First-principles data

Crystal & Symmetry & Case & Method & Result \\
\hline
orthorhombic NbTi$_{3}$C$_{3}$N & Amm2 & - & r2SCAN+D3(BJ)-ATM+SOC & density of electronic states g(E) within roughly 0.2 eV on either side of the Fermi level 0.317 states/eV per atom \\
cubic InIr$_{2}$Mg & Fm-3m & - & HSE & density of electronic states g(E) within roughly 0.2 eV on either side of the Fermi level 0.209 states/eV per atom; avg. Fermi velocity v$_{F}$ 12.28 10⁵ m/s \\
Sr2Pt2Al & Immm & on the lattice of Sr2Pt2Sn & HSE & density of electronic states g(E) within roughly 0.2 eV on either side of the Fermi level 0.355 states/eV per atom \\
orthorhombic Pt$_{5}$V$_{3}$ & Amm2 & - & HSE & density of electronic states g(E) within roughly 0.2 eV on either side of the Fermi level 0.633 states/eV per atom \\